HISS predicts that an In vacancy close to the interface between Al2O3 and the cation-terminated (001) surface of In0.5Ga0.5As (6.4 Å into the In0.5Ga0.5As from interface 2, the lower cation-terminated (001) face of In0.5Ga0.5As against Al2O3, at a site bonded to 4 As) (remark: one site in one model; one charge is only metastable; the defect moves or rebonds away from this site; the same calculation in HSE06 missed its lab check) has an ε(+2/+1) − E_VBM, In0.5Ga0.5As of -0.04 eV and an ε(+1/0) − E_VBM, In0.5Ga0.5As of 0.94 eV.